First-principles data

compound; case; method; remark; result
C2H4 adsorbed on Si(111)-(1×1)-Cl with monolayer Cl termination of the top Si atoms; not dissociated, surface concentration 0.87E14 cm-2; HSE06-D3//r²SCAN+rVV10; not checked against measurements; adsorbate binding energy Eb (more negative = stronger binding) -0.18 eV
RhF6 on Si/Rh(111) at an Si precoverage of 9.9 atoms/nm²; supercell area of 1.01 nm²; optB88-vdW//rev-vdW-DF2; "the same calculation in rev-vdW-DF2 missed its lab check on clean surfaces; an adsorbed state may be short-lived; it may split as it lands"; "adsorption energy ΔE_ads (exothermic negative) -7.56 eV; shift in adsorption energy vs. the clean surface (positive if weaker) -3.25 eV"
Al(C2H5)3 adsorbed on Al/Sc-terminated Al3Sc(111) precovered with 5.2 I per nm²; 1.16 nm² cell; RPBE//rev-vdW-DF2; the same calculation in rev-vdW-DF2 missed its lab check on clean surfaces; adsorption energy ΔE_ads (exothermic negative) 0.41 eV
SiH3N(CH3)2 adsorbed on Si-terminated NiSi2(111) precovered with 1.7 PF3 per nm²; 1.15 nm² cell; r²SCAN+rVV10//rev-vdW-DF2; "the same calculation in rev-vdW-DF2 missed its lab check on clean surfaces; an adsorbed state may be short-lived"; "adsorption energy ΔE_ads (exothermic negative) -1.22 eV; shift in adsorption energy vs. the clean surface (positive if weaker) -0.16 eV"
MeOH adsorbed on bare tetragonal W2N(001), of the β-Mo2N type; not dissociated, surface concentration 0.68E14 cm-2; rev-vdW-DF2; "the same calculation in r2SCAN+rVV10 missed its lab check; the surface is metastable, as it has a lower form"; adsorbate binding energy Eb (more negative = stronger binding) -1.12 eV
NH2 adsorbate on fluorinated MgO(111), σ(bridging F) = 13.1 nm⁻²; not dissociated, surface concentration 1.09E14 cm-2; ωB97M-V//r²SCAN+rVV10; not checked against measurements; adsorbate binding energy Eb (more negative = stronger binding) -0.11 eV
Cu(Me-amd) adsorbed on Al-terminated θ-CuAl2(001) precovered with 21.9 Cu per nm²; 1.46 nm² cell, Me-amd: N,N'-dimethylacetamidinate; r²SCAN+rVV10//rev-vdW-DF2; "the same calculation in rev-vdW-DF2 missed its lab check on clean surfaces; the surface itself rearranges; the layer rearranges into a lower form than its reference; an adsorbed state may be short-lived; the layer has a lower arrangement that the search missed; the layer is metastable"; adsorption energy ΔE_ads (exothermic negative) -5.34 eV
ZrCl4 adsorbed on α-quartz SiO2(10-10) with 7.6 vicinal silanols per nm²; not dissociated, surface concentration 0.76E14 cm-2; RPBE-D3//r²SCAN+rVV10; the same calculation in r2SCAN+rVV10 missed its lab check; adsorbate binding energy Eb (more negative = stronger binding) -0.72 eV
TaF5 adsorbed on Al-terminated Al3Ta(110) precovered with 5.0 C2H5 per nm²; 1.4 nm² cell; RPBE//rev-vdW-DF2; "the same calculation in rev-vdW-DF2 missed its lab check on clean surfaces; the layer rearranges into a higher form than its reference, and a lower one may exist"; "adsorption energy ΔE_ads (exothermic negative) 1.24 eV; shift in adsorption energy vs. the clean surface (positive if weaker) 2.12 eV"
TiCpCl3 adsorbed on Si/Ti-terminated Ti5Si3(0001); -; RPBE//rev-vdW-DF2; "the same calculation in rev-vdW-DF2 missed its lab check; the program warned about an electronic state"; "adsorption energy ΔE_ads (exothermic negative) -1.03 eV; formation energy relative to Ti(s), CH4(g), HCl(g) and H2(g) 1.06 eV"
WBr5 adsorbed on Si-terminated tetragonal WSi2(112) precovered with 5.6 Br per nm²; 1.24 nm² cell; r²SCAN+rVV10//rev-vdW-DF2; "the same calculation in rev-vdW-DF2 missed its lab check on clean surfaces; the surface itself rearranges; the layer rearranges into a higher form than its reference, and a lower one may exist; the layer has a lower arrangement that the search missed"; adsorption energy ΔE_ads (exothermic negative) -0.70 eV
N2H4 on F/Mo(321) at an F precoverage of 10.8 atoms/nm²; supercell area of 1.11 nm²; r²SCAN+rVV10//rev-vdW-DF2; "the same calculation in rev-vdW-DF2 missed its lab check on clean surfaces; the layer rearranges into a higher form than its reference, and a lower one may exist"; "adsorption energy ΔE_ads (exothermic negative) -1.51 eV; shift in adsorption energy vs. the clean surface (positive if weaker) 0.54 eV"
Hf(NMe2)4 adsorbed on hydroxylated tetragonal SrTiO3(001), SrO-ended, with 3.3 OH that bridge two Sr and 3.3 lattice OH per nm²; not dissociated, surface concentration 0.83E14 cm-2; ωB97M-V//r²SCAN+rVV10; "not checked against measurements; the real surface's reconstruction is left out; the surface is metastable, as it has a lower form; a bond of the surface opens"; adsorbate binding energy Eb (more negative = stronger binding) -2.32 eV
dimethylaminotrimethylsilane adsorbed on the bare (110) surface of IrO2; not dissociated, surface concentration 0.83E14 cm-2; vdW-DF2; "the same calculation in r2SCAN+rVV10 missed its lab check; distant slab atoms move, so it may depend on the cell's size; the thin slab distorts; at best metastable, as a reacted form is lower in r2SCAN+rVV10"; adsorbate binding energy Eb (more negative = stronger binding) -1.97 eV
CH3OH adsorbed on Ir(111) precovered with 2.5 Me-amd per nm²; 1.61 nm² cell, Me-amd: N,N'-dimethylacetamidinate; RPBE//rev-vdW-DF2; the same calculation in rev-vdW-DF2 missed its lab check on clean surfaces; adsorption energy ΔE_ads (exothermic negative) -0.19 eV
MoO2 adsorbate on Si-terminated Mo3Si(110) bearing 11.8 O atoms nm⁻²; supercell area of 1.35 nm²; rev-vdW-DF2; "this method missed its lab check on clean surfaces; the surface itself rearranges; the layer rearranges into a higher form than its reference, and a lower one may exist; the layer has a lower arrangement that the search missed"; "adsorption energy ΔE_ads (exothermic negative) -5.27 eV; shift in adsorption energy vs. the clean surface (positive if weaker) 0.56 eV"
adsorbed AsH3 on clean In0.5Ga0.5As(110); not dissociated, surface concentration 0.69E14 cm-2; RPBE-D3//r²SCAN+rVV10; "the same calculation in r2SCAN+rVV10 missed its lab check; the alloy is an ordered stand-in"; adsorbate binding energy Eb (more negative = stronger binding) -0.48 eV
HI adsorbed on Ru(0001) precovered with 2.9 CH2CHCH2 per nm²; 1.02 nm² cell; r²SCAN+rVV10//rev-vdW-DF2; the same calculation in rev-vdW-DF2 missed its lab check on clean surfaces; adsorption energy ΔE_ads (exothermic negative) -0.92 eV
SiHCl3 adsorbed on Si-terminated IrSi(011) (axes b < a < c) precovered with 3.8 PF3 per nm²; supercell area of 1.57 nm²; r²SCAN+rVV10//rev-vdW-DF2; the same calculation in rev-vdW-DF2 missed its lab check on clean surfaces; "adsorption energy ΔE_ads (exothermic negative) -0.40 eV; shift in adsorption energy vs. the clean surface (positive if weaker) 0.15 eV"
TiCl4 adsorbate on Al-terminated Al3Ti(110) bearing 17.9 Ti atoms nm⁻²; supercell area of 1.4 nm²; r²SCAN+rVV10//rev-vdW-DF2; "the same calculation in rev-vdW-DF2 missed its lab check on clean surfaces; the surface itself rearranges; the program warned about an electronic state; it may split as it lands"; "adsorption energy ΔE_ads (exothermic negative) -7.17 eV; shift in adsorption energy vs. the clean surface (positive if weaker) -4.70 eV"
MeOH adsorbed on GaAs(110), with one OH on each top Ga and one H on each top As; not dissociated, surface concentration 0.74E14 cm-2; ωB97M-V//r²SCAN+rVV10; "not checked against measurements; the surface is metastable, as it has a lower form"; adsorbate binding energy Eb (more negative = stronger binding) -0.70 eV
Hf(NMe2)4 adsorbed on bare Ge(111), with adatoms and rest atoms (2×2); not dissociated, surface concentration 0.60E14 cm-2; HSE06-D3//r²SCAN+rVV10; the same calculation in r2SCAN+rVV10 missed its lab check; adsorbate binding energy Eb (more negative = stronger binding) -1.58 eV
B2H6 on chlorinated monoclinic HfO2(-111) with 2.3 terminal and 6.9 bridging Cl per nm²; not dissociated, surface concentration 0.76E14 cm-2; ωB97M-V//r²SCAN+rVV10; not checked against measurements; adsorbate binding energy Eb (more negative = stronger binding) -0.28 eV
SiMe3Cl adsorbed on β-Si3N4(0001) with 6.0 Si-H and 6.0 NH per nm²; not dissociated, surface concentration 0.67E14 cm-2; HSE06-D3//r²SCAN+rVV10; not checked against measurements; adsorbate binding energy Eb (more negative = stronger binding) -0.61 eV
Ni(CO)4 adsorbed on Ni-terminated δ-Ni2Si(100) (axes b < a < c) precovered with 7.6 H per nm²; supercell area of 1.05 nm²; optB88-vdW//rev-vdW-DF2; "the same calculation in rev-vdW-DF2 missed its lab check on clean surfaces; the layer rearranges into a higher form than its reference, and a lower one may exist; an adsorbed state may be short-lived; it may split as it lands"; "adsorption energy ΔE_ads (exothermic negative) -1.95 eV; shift in adsorption energy vs. the clean surface (positive if weaker) 0.14 eV"
AsH3 on hydroxyl-covered β-Ga2O3(010), terminal OH density 5.8 nm⁻², bridging OH density 5.8 nm⁻²; not dissociated, surface concentration 0.73E14 cm-2; ωB97M-V//r²SCAN+rVV10; not checked against measurements; adsorbate binding energy Eb (more negative = stronger binding) -0.43 eV
MeNH2 adsorbed on bare monoclinic ZrO2(-111); not dissociated, surface concentration 0.75E14 cm-2; RPA@PBEsol//r²SCAN+rVV10; not checked against measurements; adsorbate binding energy Eb (more negative = stronger binding) -1.37 eV
SiH3CH3 adsorbed on the I-precovered Si-terminated C54-TiSi2(111) surface (5.9 I/nm²); supercell area of 1.36 nm²; RPBE//rev-vdW-DF2; "the same calculation in rev-vdW-DF2 missed its lab check on clean surfaces; the layer has a lower arrangement that the search missed"; adsorption energy ΔE_ads (exothermic negative) 0.34 eV
CHF3 on hydroxylated bixbyite In2O3(111) with 3.4 bridging OH per nm²; not dissociated, surface concentration 0.56E14 cm-2; HSE06-D3//r²SCAN+rVV10; not checked against measurements; adsorbate binding energy Eb (more negative = stronger binding) -0.47 eV
Hacac adsorbed on Ni/Si-terminated NiSi(010) (axes b < a < c); Hacac: acetylacetone (enol); r²SCAN+rVV10//rev-vdW-DF2; the same calculation in rev-vdW-DF2 missed its lab check; "adsorption energy ΔE_ads (exothermic negative) -2.78 eV; energy of formation from CH4(g), H2O(g) and H2(g) 3.24 eV"
RuO4 adsorbed on Ru/Si-terminated CsCl-type RuSi(110) precovered with 12.3 O per nm²; supercell area of 0.97 nm²; rev-vdW-DF2; "this method missed its lab check on clean surfaces; the surface itself rearranges; the layer rearranges into a higher form than its reference, and a lower one may exist; an adsorbed state may be short-lived; the layer has a lower arrangement that the search missed; the search may have missed a lower arrangement of the layer; may include a further rebuilding of the surface"; "adsorption energy ΔE_ads (exothermic negative) -4.31 eV; shift in adsorption energy vs. the clean surface (positive if weaker) 0.43 eV"
CoCp2 adsorbed on amorphous Al2O3 with 7.2 F per nm²; coverage 0.90 per nm², intact; rev-vdW-DF2//r²SCAN+rVV10; "not checked against measurements; one small patch, and a learned potential made the glass; the surface is metastable, as it has a lower form"; adsorbate binding energy Eb (more negative = stronger binding) -1.23 eV